First-principles data

At the PET-OMAD-S (machine-learned potential) level, CuCs2BrCl6 [I4/mmm, tetragonal] ([001], [100] shear strain component = +4.5%) shows an energy relative to the unstrained structure of 0.567 meV per atom and a shear stress σ_s of 0.129 GPa.